DFT results

compound & space group & method & result \\
\hline
K$_{2}$SrCdF$_{6}$ & No. 14 & r2SCAN meta-GGA & electrons per atom (filled shells, K 3p) 6.0; band centre from the valence band top (filled shells, K 3p) -10.05 eV; electrons per atom (filled shells, Cd 4d) 10; band centre from the valence band top (filled shells, Cd 4d) -4.49 eV; electrons per atom (filled shells, F 2p) 5.8; band centre from the valence band top (filled shells, F 2p) -1.21 eV \\
Ti$_{6}$CrGa$_{5}$ & No. 71 & r2SCAN meta-GGA & electrons per atom (filled shells, Ti 3d) 2.9; band centre from the Fermi level (filled shells, Ti 3d) -1.74 eV; electrons per atom (filled shells, Cr 3d) 5.0; band centre from the Fermi level (filled shells, Cr 3d) -2.00 eV; electrons per atom (filled shells, Ga 4s) 1.1; band centre from the Fermi level (filled shells, Ga 4s) -7.03 eV \\
NbIrSe$_{4}$ & No. 31 & r²SCAN+rVV10 & electrons per atom (filled shells, Ir 5d) 7.6; band centre from the valence band top (filled shells, Ir 5d) -3.50 eV; electrons per atom (filled shells, Nb 4d) 4.0; electrons per atom (filled shells, Se 4p) 4.3; band centre from the valence band top (filled shells, Se 4p) -3.37 eV \\
Nb$_{2}$VSi$_{6}$ & No. 21 & r2SCAN meta-GGA & electrons per atom (filled shells, Nb 4d) 4.7; band centre from the Fermi level (filled shells, Nb 4d) -2.97 eV; electrons per atom (filled shells, V 3d) 4.1; band centre from the Fermi level (filled shells, V 3d) -1.97 eV; electrons per atom (filled shells, Si 3p) 2.7; band centre from the Fermi level (filled shells, Si 3p) -4.38 eV \\
LaPd4In2Ga & R-3m & r2SCAN meta-GGA & electrons per atom (filled shells, In 5s) 1.1; band centre from the Fermi level (filled shells, In 5s) -6.08 eV; electrons per atom (filled shells, In 5p) 2.0; band centre from the Fermi level (filled shells, In 5p) -2.94 eV; electrons per atom (filled shells, Ga 4s) 1.1; band centre from the Fermi level (filled shells, Ga 4s) -7.01 eV \\
Cs$_{4}$SnS$_{4}$ & No. 137 & r²SCAN+rVV10 & electrons per atom (filled shells, Cs 5p) 6.0; band centre from the valence band top (filled shells, Cs 5p) -7.75 eV; electrons per atom (filled shells, Sn 5s) 1.1; band centre from the valence band top (filled shells, Sn 5s) -7.66 eV; electrons per atom (filled shells, Sn 5p) 2.1; electrons per atom (filled shells, S 3p) 5.1 \\
La$_{4}$C$_{2}$N$_{5}$ & No. 12 & r2SCAN meta-GGA & electrons per atom (filled shells, La 5d) 1.5; band centre from the Fermi level (filled shells, La 5d) -3.59 eV; electrons per atom (filled shells, La 4f) 0.2; band centre from the Fermi level (filled shells, La 4f) -2.71 eV; electrons per atom (filled shells, C 2p) 1.7; band centre from the Fermi level (filled shells, C 2p) -6.40 eV \\
LaRhPdP$_{2}$ & No. 129 & r2SCAN meta-GGA & electrons per atom (filled shells, La 5d) 2.2; band centre from the Fermi level (filled shells, La 5d) -3.05 eV; electrons per atom (filled shells, La 4f) 0.2; band centre from the Fermi level (filled shells, La 4f) -2.09 eV; electrons per atom (filled shells, Rh 4d) 8.2; band centre from the Fermi level (filled shells, Rh 4d) -3.49 eV \\
La$_{6}$Bi$_{2}$Sb$_{3}$Se & No. 12 & r²SCAN+rVV10 & electrons per atom (filled shells, La 5d) 2.0; electrons per atom (filled shells, La 4f) 0.2; band centre from the Fermi level (filled shells, La 4f) -1.75 eV; electrons per atom (filled shells, Bi 6s) 1.6; band centre from the Fermi level (filled shells, Bi 6s) -10.64 eV; electrons per atom (filled shells, Bi 6p) 3.7 \\
melilite-type Eu$_{2}$MnSi$_{2}$O$_{7}$ & - & r²SCAN+U & electrons per atom (filled shells, Eu 5d) 0.7; band centre from the valence band top (filled shells, Eu 5d) -6.72 eV; electrons per atom (filled shells, Eu 4f) 7.0; band centre from the valence band top (filled shells, Eu 4f) -0.08 eV; electrons per atom (filled shells, Mn 3d) 5.2; band centre from the valence band top (filled shells, Mn 3d) -4.95 eV \\
C20H36N4O10 & P-1 & r²SCAN+rVV10 & electrons per atom (filled shells, C 2p) 2.7; band centre from the valence band top (filled shells, C 2p) -4.46 eV; electrons per atom (filled shells, H 1s) 0.6; band centre from the valence band top (filled shells, H 1s) -5.10 eV; electrons per atom (filled shells, O 2p) 4.8; band centre from the valence band top (filled shells, O 2p) -2.89 eV \\
C$_{24}$H$_{24}$Cl$_{6}$Cu$_{2}$N$_{4}$O$_{8}$ & No. 2 & r²SCAN+rVV10 & electrons per atom (filled shells, C 2p) 2.6; band centre from the valence band top (filled shells, C 2p) -5.70 eV; electrons per atom (filled shells, O 2p) 4.7; band centre from the valence band top (filled shells, O 2p) -4.34 eV; electrons per atom (filled shells, Cl 3p) 5.1; band centre from the valence band top (filled shells, Cl 3p) -3.78 eV \\